DFT results

Formula  Symmetry  Method  Energy of formation [eV/atom]
Pt4Zr3Th  Pmm2  r2SCAN  -1.18